First-principles data

crystal, symmetry, system, method, remark, result
gas-phase reaction Ta(NEtMe)5 + H2S → Ta(NEtMe)4(SH) + HNEtMe, -, -, PBE0-D3(BJ), not checked against measurements, "reaction enthalpy change, ΔH_rxn (298 K) -46.1 kJ/mol; reaction entropy at 298 K and 1 bar 44 J/(mol K)"
bare (-111) surface of monoclinic ZrO₂, -, "C atom (bonded to O and 2 C) of intact adsorbed acetylacetone (enol), surface coverage 0.75 nm⁻²", PBEsol ΔSCF on r2SCAN+rVV10 geometries, "not checked against measurements; at best metastable, as a reacted form is lower", "C 1s binding energy shift vs. gas-phase acetylacetone (reference C bonded to O and 2 C, bond lengths to non-H atoms 1.25, 1.43 and 1.50 Å) -1.71 eV"
In-Ga-O in the amorphous phase (In:Ga at. ratio 1:1), -, "O atom (bonded to 2 In and 1 Ga; 2.74 Å from the defect) at interstitial H (charge -1; as H on metal; nearest metals Ga at 1.6 Å, Ga at 2.5 Å, Ga at 2.5 Å, In at 2.9 Å and Ga at 3.2 Å)", HSE06 on r2SCAN geometries, such values missed their lab check; a learned potential made the glass; usually not the lowest form at this charge, ¹⁷O quadrupolar coupling constant C_Q 5.00 MHz
gaseous SiH3(iPr-amd), -, "iPr-amd: N,N'-diisopropylacetamidinato", PBE0-D3(BJ), -, shortest centre–ligand Si–H bond length 1.481 Å; upper end of the range of central Si to ligand H distances 1.497 Å; shortest centre–ligand Si–N bond length 1.771 Å; upper end of the range of central Si to ligand N distances 2.461 Å; IAO atomic charge at the Si center 0.76 e; Bader charge of the central Si atom 2.82 e
amorphous Ga2O3, -, "Ga atom (neighbours O at 1.80, 1.80, 1.87 and 1.88 Å; nearest metal Ga at 2.86 Å; 2.11 Å from the defect) at an O vacancy (charge +1; the missing O was bonded to 3 Ga; nearest metals Ga at 1.8 Å, Ga at 2.1 Å, Ga at 3.0 Å, Ga at 3.2 Å and Ga at 3.3 Å)", LAK on r2SCAN geometries, not checked against measurements; a learned potential made the glass; the isotropic part lacks core polarization; this form is never the stable one in HSE06, Ga-69 isotropic HFCC -6.9 MHz; ⁶⁹Ga principal HFCC (smallest in magnitude) 3.5 MHz; intermediate-magnitude principal component of the gallium-69 hyperfine interaction -11.0 MHz; ⁶⁹Ga hyperfine principal value (largest in magnitude) -13.1 MHz
bare (100) face of TiN, -, "C atom (in C9H17HfN2; bonded to 3 H and N; one of 4 alike) of the adsorbed product of the step HfCp(NMe2)3 → Hf(C5H5)(NMe2)2* + NMe2*, surface coverage 0.86 nm⁻²", RPBE ΔSCF on r2SCAN+rVV10 geometries, "its lab check passed, but had no case like this; the program warned about the relaxation's electronic state; the product may have lower forms; the hole is probably overscreened in this small cell", BE(C 1s) relative to the Fermi edge with single-line experimental calibration 286.47 eV
polar o-ZrO₂ with 3.12% of the cations replaced by Sr and 1.56% of the O sites left vacant as compensation, -, "(111) thin film under -3% biaxial strain, one quasirandom Zr₃₁SrO₆₃ supercell", r2SCAN, not checked against measurements, "one third of the trace of the static dielectric tensor at fixed strain 25.3; out-of-plane static dielectric constant at fixed strain 27.7; orientationally averaged ε∞ 4.99; εa at fixed strain (static, long axis) 20.7; strain-clamped static dielectric constant εbb 24.9; static dielectric tensor component ε33 at fixed strain, with 3 along the polar axis c 30.4"
wurtzite BeO, P63mc, interstitial B, HSE06, the guest may have taken a host atom's site, "nearest-neighbour B–O distance, charge state +3 1.45 Å"
amorphous phase of In-Ga-Zn-O with 1:3:6 cation stoichiometry, -, "O atom (bonded to 2 Ga and 2 Zn; 2.68 Å from the defect) at an O vacancy holding two H (charge +2; as one H on metal and a hydroxyl; the missing O was bonded to 1 In, 1 Ga and 2 Zn; nearest metals Ga at 1.9 Å, Zn at 2.0 Å, Zn at 2.2 Å, In at 3.1 Å and Ga at 3.5 Å)", r2SCAN, such values missed their lab check; a learned potential made the glass, ¹⁷O quadrupolar coupling constant C_Q -3.13 MHz; EFG tensor asymmetry 0.61
gaseous TiF(NH3), -, name: amminefluorotitanium, r2SCAN-D4//ωB97X-D3(BJ), not checked against measurements, E(neutral) − E(anion) at the anion's equilibrium geometry 0.47 eV
"thermal ALD of PtSi on Si-terminated PtSi(011) (axes b < a < c) from Pt(acac)2, then SiH2Cl2", -, "doses: 10 Pa for 2 s then 100 Pa for 10 s, with 5 s purges, acac: acetylacetonate", a mean-field microkinetic model on rev-vdW-DF2 (worse than guessing on published processes), "this model missed its lab check; the model has no sink for the precursor's carbon, so any that stays limits growth; some by-products' volatility is assumed; saturation is unsure, as dense layers rebuild the surface; no growth of PtSi, with solid SiO2 favoured; that may be false, as this functional puts deposition too far uphill", net Pt gain per ALD cycle at a substrate temperature of 100 °C 0.00 atoms/nm²; net Si gain per ALD cycle at a substrate temperature of 100 °C 0.00 atoms/nm²; net Pt gain per ALD cycle at a substrate temperature of 200 °C 0.00 atoms/nm²; net Si gain per ALD cycle at a substrate temperature of 200 °C 0.00 atoms/nm²
gas-phase dissociative ionization e⁻ + AsH2(vinyl) → AsH2⁺ + C2H3 + 2 e⁻, -, -, ωB97M-V//ωB97X-D3(BJ), not checked against measurements, thermodynamic energy threshold E_thr at 0 K 12.33 eV
gaseous antimony tribromide (SbBr3), -, "Br atom (bonded to Sb; one of 3 alike), isolated molecule", RPBE ΔSCF on r2SCAN+rVV10 geometries, "its lab check passed, but lacked some of these elements", bromine 3d5/2 ionisation energy referred to the vacuum level and calibrated against one measured line 75.77 eV; Br 3d5/2 binding energy shift relative to Br bonded to H in gas-phase HBr -1.59 eV
IrSi, Pnma, "randomly placed Ir atoms on Si sites, 6.0 per 100 lattice sites, or 12% of the Si sites", PBEsol, "part may come from the host's own distortion; a cell changed shape, which a film might not allow", "atomic RMSD from ideal lattice sites 0.19 Å; largest principal strain against the perfect crystal at equal volume (in any cell, uncertain by up to 2 points) 6.2 %"
As on Ga's site with added H near the interface of Al2O3 on As-terminated In0.5Ga0.5As(001), -, "8.3 Å into the In0.5Ga0.5As from interface 1, the upper As-terminated (001) face of In0.5Ga0.5As against Al2O3", TASK, one site in one model; the passivant doesn't stay bonded at the defect; the same calculation in HSE06 missed its lab check, "ε(+1/-1) − E_VBM, In₀.₅Ga₀.₅As 0.69 eV"
"a-InGaZnO₄ (low density, 4.75 g/cc)", -, "Ga atom (bonded to 4 O; 3.82 Å from the defect) at interstitial H (charge -1; as H on metal; nearest metals In at 1.8 Å, Ga at 2.8 Å, In at 3.1 Å, In at 3.1 Å and Zn at 3.2 Å)", LAK on r2SCAN geometries, such values missed their lab check; a learned potential made the glass; usually not the lowest form at this charge, ⁷¹Ga quadrupolar coupling constant C_Q -11.2 MHz
(0001) surface of β-Si₃N₄ with OH and NH coverages of 6.0 and 6.0 nm⁻², -, -, r2SCAN on r2SCAN+rVV10 geometries, "the surface is metastable, as it has a lower form", out-of-plane electronic dielectric constant at the center of a thin slab 4.0
hcp Pb, -, -, RPBE, not checked against measurements; the phonons aren't converged; the lattice has imaginary phonons at 295 K in one or more functionals, "resistivity–mean free path product for transport along a, constant-λ approximation 9.46 ×10⁻¹⁶ Ω m²; ρ₀λ product along c (constant mean free path approximation) 8.48 ×10⁻¹⁶ Ω m²; orientation-averaged ρ₀λ figure of merit in the constant-mean-free-path approximation 9.11 ×10⁻¹⁶ Ω m²"
an O vacancy in amorphous In-Ga-Zn oxide (In:Ga:Zn = 1:3:2), -, 168-atom sample no. 2, HSE06 + transition-state theory with r2SCAN prefactors, a learned potential made the glass; not checked against measurements, "Ea from an Arrhenius fit of the defect diffusivity over 100–400 °C, charge state +2 1.96 eV; log10 of the Arrhenius prefactor of the diffusivity in cm²/s for charge +2 between 100 and 400 °C -0.8"
polar orthorhombic (Pca21) ZrO2 with Gd on 6.25% of the cation sites and compensating vacancies on 1.56% of the O sites, -, "(111) film at +2% biaxial strain, one quasi-random Zr30Gd2O63 cell, single domain, axis 1 the long one and 3 along the polarization as counted from fluorite", r2SCAN, not checked against measurements, elastic constant C44 65 GPa; elastic constant C55 43 GPa; elastic constant C66 82 GPa
gas-phase reaction SiH3N(C(CH3)(NCH3))(CH3) → HMe-amd + SiH2, -, "HMe-amd: N,N'-dimethylacetamidine", rev-vdW-DF2//PBE0-D3(BJ), not checked against measurements, molar enthalpy of reaction at 298 K 267.2 kJ/mol
gas-phase reaction Sn(tBu)(NMe2)3 + NH3 → Sn(tBu)(NH2)(NMe2)2 + HNMe2, -, -, CCSD(T)//PBE0-D3(BJ), not checked against measurements; the barrier from the reactants' complex may be much higher, "Δ‡H (one step, 298 K, from separated reactants) 44.5 kJ/mol"
the gas-phase dissociation PPhCl2 → PPhCl + Cl, -, -, r2SCAN-D4//ωB97X-D3(BJ), not checked against measurements, 0 K bond dissociation energy 3.19 eV
4L MoSe₂ (AbA/BcB/CbC/BaB), -, "stacking written from the bottom layer up, anion sites capitalized", LDA, not checked against measurements, "lattice constant (fixed at the monolayer value) 3.244 Å; potential step ΔV (upper minus lower vacuum) -138.6 mV; P_2D (out of plane, positive upward) -1.227 pC/m"